Computed values

1. InGaP2 [R-3m], (11-20) surface, 6.0 Å film: DFT (r2SCAN) CBM depth below vacuum 4.72 eV
2. Sn2Ge3SeTe4 [Imm2], (100) surface, 8.4 Å film: DFT (r2SCAN) CBM depth below vacuum 4.20 eV